{"compound": "scheelite-type zirconium germanate (001)/rhombohedral indium monoselenide (0001)", "method": "r²SCAN+rVV10 with HSE06 band edges", "valence band offset of the film with respect to the substrate [eV]": -3.18, "conduction band offset of the film with respect to the substrate [eV]": 1.52}
{"compound": "C2/c SrSiO3(11-1) on P63/mmc InSe(0001)", "method": "r²SCAN+rVV10 with HSE06 band edges", "valence band offset of the film with respect to the substrate [eV]": -2.54, "conduction band offset of the film with respect to the substrate [eV]": 2.80}
{"compound": "rhombohedral barium titanate (11-20)/tetragonal germanium dioxide (110)", "method": "r²SCAN+rVV10 with HSE06 band edges", "valence band offset of the film with respect to the substrate [eV]": 0.562, "conduction band offset of the film with respect to the substrate [eV]": 0.479}
{"compound": "F-43m Li2AgSb(110) on F-43m InP(110)", "method": "r²SCAN+rVV10 with HSE06 band edges", "valence band offset of the film with respect to the substrate [eV]": 1.39, "conduction band offset of the film with respect to the substrate [eV]": 0.674}
{"compound": "hexagonal calcium monophosphide (10-10)/orthorhombic barium titanate (010)", "method": "r²SCAN+rVV10 with HSE06 band edges", "valence band offset of the film with respect to the substrate [eV]": 2.43, "conduction band offset of the film with respect to the substrate [eV]": -0.0627}
{"compound": "orthorhombic barium metaniobate (010)/monoclinic aluminum niobate (110)", "method": "r²SCAN+rVV10 with HSE06 band edges", "valence band offset of the film with respect to the substrate [eV]": -0.172, "conduction band offset of the film with respect to the substrate [eV]": -0.946}
{"compound": "rock-salt potassium iodide (100)/cubic rubidium hexachlorostannate (100)", "method": "r²SCAN+rVV10 with HSE06 band edges", "valence band offset of the film with respect to the substrate [eV]": 1.10, "conduction band offset of the film with respect to the substrate [eV]": 2.04}
{"compound": "α-Ge3N4(10-10)/rhombohedral KErTe2(10-11)", "method": "r²SCAN+rVV10 with HSE06 band edges", "remark": "4f levels left out", "valence band offset of the film with respect to the substrate [eV]": -0.989, "conduction band offset of the film with respect to the substrate [eV]": 1.19}
{"compound": "orthorhombic Ca3SiO(001)/cubic silicon(110), fit 2", "method": "r²SCAN+rVV10 with HSE06 band edges", "valence band offset of the film with respect to the substrate [eV]": 0.812, "conduction band offset of the film with respect to the substrate [eV]": 0.249}
{"compound": "rhombohedral barium hexafluorotitanate (10-10)/tetragonal calcium molybdate (001)", "method": "r²SCAN+rVV10 with HSE06 band edges", "valence band offset of the film with respect to the substrate [eV]": -2.30, "conduction band offset of the film with respect to the substrate [eV]": -0.486}
{"compound": "P-4m2 InGaAs2(100) [zincblende (110)] on P63/mmc MoSe2(0001), fit 2", "method": "r²SCAN+rVV10 with HSE06 band edges", "valence band offset of the film with respect to the substrate [eV]": 0.504, "conduction band offset of the film with respect to the substrate [eV]": -0.339}
{"compound": "hexagonal cadmium selenide (10-10)/hexagonal molybdenum disulfide (0001)", "method": "r²SCAN+rVV10 with HSE06 band edges", "valence band offset of the film with respect to the substrate [eV]": -0.384, "conduction band offset of the film with respect to the substrate [eV]": -0.373}
{"compound": "cubic aluminum phosphide (111)B/antifluorite sodium oxide (111), fit 3", "method": "r²SCAN+rVV10 with HSE06 band edges", "valence band offset of the film with respect to the substrate [eV]": 0.277, "conduction band offset of the film with respect to the substrate [eV]": -1.05}
{"compound": "perovskite yttrium scandate (001)/orthorhombic antimony trisulfide (100)", "method": "r²SCAN+rVV10 with HSE06 band edges", "valence band offset of the film with respect to the substrate [eV]": -1.44, "conduction band offset of the film with respect to the substrate [eV]": 3.08}
{"compound": "trigonal titanium disulfide (0001)/rhombohedral chromium(III) chloride (0001)", "method": "r²SCAN+rVV10 with HSE06 band edges", "valence band offset of the film with respect to the substrate [eV]": 2.16, "conduction band offset of the film with respect to the substrate [eV]": -1.13}
{"compound": "trigonal MgAl2C2(0001)/hexagonal tungsten diselenide (0001)", "method": "r²SCAN+rVV10 with HSE06 band edges", "valence band offset of the film with respect to the substrate [eV]": 0.985, "conduction band offset of the film with respect to the substrate [eV]": 2.10}